{"formula": "an isolated pair of neutral Sc and Kr atoms", "case": "lowest electronic state found, classical scattering by the repulsive part of the potential, Kr striking Sc at rest, by laboratory energy", "xc": "scalar-relativistic r²SCAN", "remark": "not checked against measurements", "Sn at 286 eV [eV Å²]": 564, "Sn at 859 eV [eV Å²]": 983, "Sn at 2864 eV [eV Å²]": 1600, "Sn at 8592 eV [eV Å²]": 2330}
{"formula": "Pt", "sg": "Fm3̄m", "case": "C at a vacancy trap site, vacancies in equilibrium, under 1 bar each of CH4 and H2, if no compound forms", "xc": "PBEsol on rescaled r²SCAN geometries", "remark": "not checked against measurements; run without spin, though r2SCAN would give the crystal moments", "log₁₀ solubility of C (C/host atomic ratio) at 100 °C": -37.8, "log₁₀ solubility of C (C/host atomic ratio) at 400 °C": -18.3, "log₁₀ solubility of C (C/host atomic ratio) at 800 °C": -9.0}
{"formula": "4H-SiC", "case": "boron on the silicon site (B_Si), on the hexagonal site of Si, net spin 1 μB at charge 0 and 0 μB at charge -1", "xc": "DD-r²SCAN + one-dimensional multiphonon theory with HSE06 coupling", "remark": "such values missed their lab check badly, and real capture can be far faster", "σn (direct multiphonon, 300 K, q = 0) [cm²]": 4.2e-24}
{"formula": "gas-phase reaction Hf(MeCp)2(CH3)2 + SiH3OH → Hf(OSiH3)(MeCp)2(CH3) + CH4", "case": "second reactant: a molecular model of a lone silanol, in its smallest model; surface modeled: silica", "xc": "ωB97X-D3(BJ)", "ΔS‡(298 K, 1 bar) relative to separated reactants on the singlet surface [J/(mol K)]": -191.2, "ΔE_ZPE (singlet TS minus separated reactants) [kJ mol⁻¹]": 4.7}
{"formula": "otherwise adsorbate-free InP(001) in the 2×4 mixed-dimer structure", "case": "reaction H* + H* → H2(g) (recombinative desorption) at the two atoms of one dimer (In-H and P-H), 2.77 nm² cell", "xc": "RPBE//r²SCAN+rVV10", "remark": "not checked against measurements", "reaction energy to the separated products [eV]": 0.10, "reaction energy ΔE before by-product desorption, products adsorbed [eV]": 0.12, "desorption energy E_des (gaseous product) [eV]": -0.02}
{"formula": "NaHg2", "sg": "P6/mmm", "xc": "r2SCAN", "remark": "the lattice has imaginary phonons at 295 K in one or more functionals", "cell parameter a [angstrom]": 5.086, "lattice parameter c [angstrom]": 3.249, "measured": "a = 5.029, c = 3.23 Å (modified AlB2 type)"}
{"formula": "amorphous HfO₂ with 6.7 OH/nm²", "case": "reaction C4H9S* + H2 → BuSH + H* at a full inhibitor layer of butanethiol (bound by BuSH + OH* → C4H9S* + H2O; 3.3 per nm²), 1.19 nm² cell", "xc": "r²SCAN+rVV10", "remark": "one patch of a glass that a learned potential made", "dTS(H–S) of the bond formed in the reaction [angstrom]": 1.37, "dTS(H–Hf) of the bond formed in the reaction [angstrom]": 1.96, "interatomic H–H distance at the TS for a bond that breaks [angstrom]": 1.68, "shorter of the two scissile sulfur–hafnium bond distances at the transition state [angstrom]": 2.80, "sulfur–hafnium distance in the transition state for the longer of the two such bonds broken in the reaction [angstrom]": 3.10, "lower limit of the transition-state imaginary frequency [cm^-1]": 492}
{"formula": "H/Si(110)", "case": "reaction GaCl3(g) + H* → GaCl2* + HCl(g) (exchange with a surface group; the two bonds swap partners) at a surface Si atom, 1.25 nm² cell", "xc": "transition-state theory on ωB97M-V//r²SCAN+rVV10 with a CCSD(T) cluster correction", "remark": "not checked against measurements; a higher saddle may lie on the way; other bonds change too", "lg(k/s⁻¹), adsorbed state → TS, at 800 °C": 5.1, "lg(k/s⁻¹), adsorbed state → TS, at 1000 °C": 6.4}
{"formula": "amorphous Ga₂O₃", "case": "O atom (bonded to 3 Ga; 2.39 Å from the defect) at interstitial H (charge -1; as H on metal; nearest metals Ga at 1.5 Å, Ga at 2.9 Å, Ga at 2.9 Å, Ga at 3.0 Å and Ga at 3.3 Å)", "xc": "r2SCAN", "remark": "such values missed their lab check; a learned potential made the glass; usually not the lowest form at this charge", "C_Q(¹⁷O) [MHz]": 5.81, "asymmetry parameter of the nuclear quadrupole interaction": 0.55}
{"formula": "fluorinated MgO(111), with 13.1 bridging F per nm²", "case": "Cl atom (bonded to Al; one of 3 alike) of intact adsorbed AlCl3, coverage 1.09 per nm²", "xc": "r²SCAN ΔSCF on r²SCAN+rVV10 geometries", "remark": "not checked against measurements", "Cl 2p3/2 core-level shift (CLS) from the line of Cl bound to Al in gas-phase AlCl₃ [eV]": -2.04, "initial-state part of BE(Cl 2p3/2) − BE(2p3/2 of Al-bonded Cl in AlCl₃ gas) [eV]": -1.29, "screening term in ΔEB(Cl 2p3/2) relative to Al-bound Cl in AlCl₃(g) [eV]": -0.75}
{"formula": "Si₃N₄", "sg": "P6₃/m", "case": "β-Si3N4-type structure", "xc": "r2SCAN", "Bader charge of N (on the site beside 3 Si) [e]": -2.33, "Bader charge of Si (on the site beside 4 N) [e]": 3.10}
{"formula": "InAs", "sg": "F4̄3m", "case": "tin replacing arsenic at the intrinsic stacking fault on the (111) plane, charge -1", "xc": "r²SCAN (VASP)", "remark": "not checked against measurements; uncertain by about 0.005 eV from the potential step across the fault", "dopant segregation energy at the site closest to the fault plane, taken from the side of the polar fault with the lower dopant energy, negative values meaning segregation is favored [eV]": 0.018, "dopant segregation energy at the most favorable site near the fault, taken from the side of the polar fault with the lower dopant energy, negative values meaning segregation is favored [eV]": 0.007}
{"formula": "amorphous In-Ga-Zn oxide (In:Ga:Zn = 2:1:3)", "case": "O atom (bonded to 3 In and 1 Zn at 1.98 to 2.25 Å), defect-free, quenched sample 1", "xc": "HSE06 on r²SCAN geometries", "remark": "such values missed their lab check; a learned potential made the glass", "C_Q(¹⁷O) [MHz]": 3.18}
{"formula": "SiF₂N(CH₃)₂* dissociation to SiFN(CH₃)₂* + F* on the CoSi(100) surface exposing both Co and Si", "xc": "rev-vdW-DF2", "remark": "not checked against measurements", "energy of reaction with all species adsorbed separately [eV]": 0.82}
{"formula": "clean Ru(0001) surface", "case": "C atom (bonded to 3 H and C; one of 2 alike) of intact adsorbed AlMe2(OiPr), coverage 0.99 per nm²", "xc": "RPBE ΔSCF on r²SCAN+rVV10 geometries", "remark": "not checked against measurements; at best metastable, as a reacted form is lower", "core-level C 1s binding-energy shift (relative to C bonded to 3 H and C in gaseous AlMe2(OiPr), after adding the adsorbate-free surface's work function) [eV]": -0.61}
{"formula": "single Al atom adsorbed on clean NiAl(110)", "xc": "rev-vdW-DF2", "remark": "the same calculation in r2SCAN+rVV10 missed its lab check on metal adatoms", "adatom adsorption energy E_ads (gas-phase atom as zero, negative if bound) [eV]": -3.139}
{"formula": "α-cristobalite SiO₂(101) with 4.9 Q³ silanols/nm²", "case": "surface O atom (bonded to Si, and to Si of the adsorbate; level with the adsorbate-free surface's top heavy atom) beside the adsorbed product of the step O-SiMe2(NMe2)* + O3 → O-SiMe(NMe2)(CH2-OOOH)* (earlier: SiMe2(NMe2)2 binds at O-H and loses NMe2 as HNMe2), coverage 0.61 per nm²", "xc": "HSE06 ΔSCF on r²SCAN+rVV10 geometries", "remark": "its lab check passed, but had no case like this; the product may have lower forms", "EB(O 1s) (adsorbate-free surface E_vac = 0, calibrated to one experimental line) [eV]": 537.76, "O 1s core-level shift with respect to the substrate line [eV]": -0.19}
{"formula": "amorphous Al₂O₃ with 7.2 OH/nm²", "case": "reaction O-H* + MoO2Cl2 → O-MoO2Cl* + HCl at a full inhibitor layer of pivalic acid (bound by tBuCOOH + OH* → C5H9O2* + H2O; 3.6 per nm²), less one molecule per cell,, 1.11 nm² cell", "xc": "r²SCAN+rVV10", "remark": "not checked against measurements; one patch of a glass that a learned potential made; the slab has a lower form", "ΔE, separated reactants → separated products [eV]": -0.23}
{"formula": "non-crystalline InGaZnO₄ formed by cooling at 3 kelvin per picosecond", "case": "O atom (bonded to 2 In and 2 Zn; 2.86 Å from the defect) at an O vacancy (charge 0; the missing O was bonded to 3 In and 1 Zn; nearest metals Zn at 1.7 Å, In at 1.8 Å, In at 2.6 Å, In at 3.1 Å and In at 3.3 Å)", "xc": "LAK on r²SCAN geometries", "remark": "such values missed their lab check; a learned potential made the glass", "C_Q(¹⁷O) [MHz]": 2.48}
{"formula": "N adsorbed on Ir(100)", "case": "1.7 N atoms/nm², most stable site", "xc": "rev-vdW-DF2", "remark": "the real surface reconstructs, unlike this one", "vertical position of N above the clean surface's outermost atoms [angstrom]": 0.93, "nearest N–Ir separation [angstrom]": 2.10, "Bader charge on N [e]": -0.77}
{"formula": "the gas-phase dissociation TaClBr → TaBr + Cl", "xc": "r²SCAN-D4//ωB97X-D3(BJ)", "remark": "not checked against measurements; includes a large, rough spin-orbit shift; a ground state's spin is unsure", "bond cleavage energy at 0 K [eV]": 5.48}
{"formula": "the gas-phase reaction [B(CF3)3]2 → 2 B(CF3)3", "xc": "ωB97M-V//PBE0-D3(BJ)", "remark": "not checked against measurements; a species has a lower, rearranged form; the dimer is a loose pair", "dissociation enthalpy at 298 K [kJ mol⁻¹]": 28.6, "ΔGr at 298 K and 1 bar [kJ mol⁻¹]": -23, "ΔGr at 500 K and 1 bar [kJ mol⁻¹]": -61, "ΔGr at 700 K and 1 bar [kJ mol⁻¹]": -99}
{"formula": "(111)-oriented polar orthorhombic Hf₀.₅Zr₀.₅O₂ (space group Pca2_1) between short-circuited (0001)-oriented ruthenium electrodes", "case": "6 cation planes thick, ordered alloy, hcp Ru strained to fit the film, abrupt single-domain model, polarization counted from cubic fluorite, with La in place of all the outermost cations and 1/2 O removed for each outermost cation at its top interface, polarized toward the top interface, at the interface that the polarization points away from", "xc": "r²SCAN+rVV10", "remark": "not checked against measurements", "areal density of Hf(film)–Ru(electrode) contacts [per nm²]": 15.5, "shortest contact distance between film Hf and electrode Ru atoms [angstrom]": 3.00, "⟨d⟩ of Hf(film)–Ru(electrode) contacts [angstrom]": 3.43}
{"formula": "the gas-phase dissociation SiFClI2⁻ → SiClI2 + F⁻", "xc": "ωB97M-V//ωB97X-D3(BJ)", "remark": "not checked against measurements", "D(0 K) [eV]": 4.44}